First-principles data

At the DFT-r2SCAN level, the (110) surface of ZnGa4Al5 (P2/m) (8.1 Å film) shows a work function φ of 4.38 eV.
According to DFT-r2SCAN, a (1 1 0) slab of tetragonal Ta5Mo4Ni (P4/mmm) (4.5 Å thin film) has a work function φ of 4.55 eV.
According to DFT-HSE06, a (0 1 0) slab of orthorhombic Cu3BiS4 (Pmn2_1) (13.0 Å thin film) has a work function φ of 5.13 eV.
At the HSE03 level, a film with its surfaces parallel to the (100) planes of Ca2Ni2Ge (film thickness ~9 Å, plane indexed on the ordered lattice, Li replacing the outermost Ca atoms) shows a work function φ of 3.36 eV.
At the vdW-DF-C09 level, the (110) surface of Ti8Ta (I4/mmm) (12.2 Å film) shows a work function φ of 3.44 eV.
According to DFT-HSE06, a film with its surfaces parallel to the (110) planes of Co3Pt2Al (thickness ≈ 8 Å, indexed as {110} in the underlying tetragonal cell, Mn substituted for the outermost Al) (remark: doubtful) has a work function φ of 4.73 eV.
At the DFT-r2SCAN level, a 2D sheet of monoclinic WReS4 (Cm) (layer number N = 1) shows a work function φ of 4.41 eV.
At the DFT-PBEsol level, a (1 1 0) slab of tetragonal RhCo2Ni (P4mm) (7.2 Å thin film) shows a work function φ of 4.91 eV.
At the DFT-PBEsol level, the neutral Se vacancy (Vac_Se) (site 3 of 4) in a sheet of WV3Se8 (periodic cell with 36 atoms) shows a work function φ of 5.39 eV.
According to HISS, the (110) surface of Ca3CuN2O (P4/mmm) (4.9 Å film) has a work function φ of 3.71 eV.
According to DFT-HSE06, a (1 1 0) slab of cubic CuPtSb (F-43m) (6.4 Å thin film) (remark: doubtful) has a work function φ of 4.78 eV.
According to DFT-HSE06, a (0001) slab of hexagonal TiZn3 (P6_3/mmc) (6.4 Å thin film) has a work function φ of 4.12 eV.
According to DFT-r2SCAN, a (1 1 0) slab of tetragonal ordered Sr0.5Ca2.5Zn2 (P4/mmm) (5.2 Å thin film) has a work function φ of 2.89 eV.
According to vdW-DF-cx, a (1 0 0) slab of tetragonal YZrAs (P4/nmm) (4.1 Å thin film) has a work function φ of 3.42 eV.
According to DFT-HSE06, the (010) surface of V4Cr3 (Cm) (5.8 Å film) has a work function φ of 3.85 eV.
At the r²SCAN+rVV10 level, the (110) surface of ZrNiBi (F-43m) (6.6 Å film) shows a work function φ of 4.06 eV.
At the optB88-vdW level, a 2D sheet of hexagonal WSTe (P6_3mc) (2L) (remark: doubtful) shows a work function φ of 3.19 eV.
At the r²SCAN+rVV10 level, a (0 1 0) slab of orthorhombic Cu7Zn2Ga2 (Imm2) (16.2 Å thin film) shows a work function φ of 4.48 eV.
At the DFT-PBEsol level, a (1 1 0) slab of tetragonal Hf4CoAg (P4/mmm) (6.7 Å thin film) shows a work function φ of 3.88 eV.
According to rMS-RPBEl, a film with its surfaces parallel to the (100) planes of NbRh5 (roughly 8 Å in thickness, outermost Nb sites occupied by Ta) has a work function φ of 4.66 eV.
At the HLE17 level, a (1 0 0) slab of tetragonal SrHfIr2Al (I-4m2) (4.2 Å thin film) shows a work function φ of 3.57 eV.
According to HSEsol, a (1 1 1) slab of AuCu3-type YbTl3 (10.9 Å thin film) (remark: doubtful) has a work function φ of 3.73 eV.
At the r²SCAN+D3(BJ)-ATM level, a (1 1 0) slab of tetragonal Mg4ZnSn3 (P4/mmm) (6.8 Å thin film) shows a work function φ of 3.93 eV.
At the DFT-PBEsol level, a (110) film of MnFeAl2 (about 8 Å thick) shows a work function φ of 4.62 eV.
According to DFT-HSE06, a (0 1 0) slab of orthorhombic W3Mo2Ni (Amm2) (9.7 Å thin film) has a work function φ of 4.13 eV.
At the DFT-PBEsol level, a (0 1 0) slab of monoclinic La6C2N (C2/m) (7.3 Å thin film) shows a work function φ of 2.47 eV.
At the DFT-PBEsol level, a (0001) slab of hexagonal TaZn3 (P6_3/mmc) (11.1 Å thin film) shows a work function φ of 4.28 eV.
At the TM level, the (11-20) surface of YCuSi (P-6m2) (16.3 Å film) shows a work function φ of 3.96 eV.
According to r²SCAN+rVV10, a (10-10) slab of hexagonal Ag2V3S6Se (P-62m) (14.1 Å thin film) has a work function φ of 4.85 eV.
At the DFT-PBEsol level, a (1 0 1) slab of tetragonal Cr8Rh (I4/mmm) (10.8 Å thin film) shows a work function φ of 4.13 eV.
According to TM, the (100) surface of NiAgCu2 (I4/mmm) (3.7 Å film) (remark: doubtful) has a work function φ of 4.55 eV.
According to DFT-r2SCAN, a (1 1 0) slab of tetragonal Hf5CoZn4 (P4/mmm) (9.1 Å thin film) has a work function φ of 4.31 eV.